Simulation summary

We ran r²SCAN on HoTaO4 in C2/c and found that its energy offset between the first and second valence bands is 0.21 eV.
We ran r2SCAN+rVV10 on BaGaSb in P3m1 and found that its energy offset between the first and second valence bands is 1.21 eV.
We ran r²SCAN on Na2BeGeAs2 in P3m1 and found that its energy offset between the first and second valence bands is 0.00 eV.
When Cs2La2CeSe6 in C2/m is calculated with r2SCAN+rVV10, the energy offset between the first and second valence bands is 0.00 eV.
We ran r2SCAN+rVV10 on C8H12CdN6O4S2 in P2_1/c and found that its energy offset between the first and second valence bands is 0.00 eV.
We ran r²SCAN on K3HSe2O8 (tripotassium hydrogen diselenate) in C2/c and found that its energy offset between the first and second valence bands is 0.01 eV.
When GeTeBr in C2/m is calculated with r2SCAN+rVV10, the energy offset between the first and second valence bands is 0.29 eV.
We ran r²SCAN on Sr2AlH7 in C2/c and found that its energy offset between the first and second valence bands is 0.00 eV.
When BaAgScTe3 in Cmcm is calculated with r2SCAN+rVV10, the energy offset between the first and second valence bands is 0.06 eV.
When Cs2PtBr2Cl2 in Pmm2 is calculated with r2SCAN+rVV10, the energy offset between the first and second valence bands is 0.00 eV.
When CsHSO4 in P21/c is calculated with r²SCAN, the energy offset between the first and second valence bands is 0.00 eV.
When KScHBP2O9 in P-1 is calculated with r²SCAN, the energy offset between the first and second valence bands is 0.05 eV.
When Al2O3 (aluminum(III) oxide) in P2/c is calculated with r²SCAN, the energy offset between the first and second valence bands is 0.00 eV.
We ran r²SCAN on sørensenite (Na4Be2SnSi6O18·2H2O) and found that its energy offset between the first and second valence bands is 0.02 eV.
We ran r2SCAN+rVV10 on InGaThBr6 in P-31c and found that its energy offset between the first and second valence bands is 0.00 eV.
We ran r2SCAN+rVV10 on Ba2ScAlS5 in Cmc21 and found that its energy offset between the first and second valence bands is 0.00 eV.
We ran r2SCAN+rVV10 on C32H32Br2N4Pd in P-1 and found that its energy offset between the first and second valence bands is 0.17 eV.
We ran r2SCAN+rVV10 on Ba5SnS6 in C2/m and found that its energy offset between the first and second valence bands is 0.67 eV.
When C18H10Br2N2O4 in P21/c is calculated with r2SCAN+rVV10, the energy offset between the first and second valence bands is 0.00 eV.
When Ba3ZnO4 in R-3c is calculated with r²SCAN, the energy offset between the first and second valence bands is 0.00 eV.
When LiYAuAl in F-43m is calculated with r²SCAN, the energy offset between the first and second valence bands is 0.65 eV.
When Ca4HoO(BO3)3 in Cm is calculated with r²SCAN, the energy offset between the first and second valence bands is 0.13 eV.
We ran r2SCAN+rVV10 on boyleite (ZnSO4·4H2O) and found that its energy offset between the first and second valence bands is 0.00 eV.
We ran r²SCAN on Pb2MgTeO6 in Fm-3m and found that its energy offset between the first and second valence bands is 0.00 eV.
When CdAlIO6 in P-31c is calculated with r²SCAN, the energy offset between the first and second valence bands is 0.00 eV.
We ran r2SCAN+rVV10 on Cs2CaThS4 in P2/m and found that its energy offset between the first and second valence bands is 0.13 eV.
We ran r2SCAN+rVV10 on Pb3SeS2 in C2/c and found that its energy offset between the first and second valence bands is 0.47 eV.
We ran r2SCAN+rVV10 on Cs2(OH)At in P2_1/m and found that its energy offset between the first and second valence bands is 0.00 eV.
We ran r²SCAN on YP5 (yttrium pentaphosphide) in P2_1/m and found that its energy offset between the first and second valence bands is 0.20 eV.
When KLiY2Cl8 in P2/m is calculated with r2SCAN+rVV10, the energy offset between the first and second valence bands is 0.00 eV.
When RaAg2SnSe4 in I222 is calculated with r2SCAN+rVV10, the energy offset between the first and second valence bands is 1.59 eV.
When Li2HoBiS4 in P2/m is calculated with r²SCAN, the energy offset between the first and second valence bands is 0.95 eV.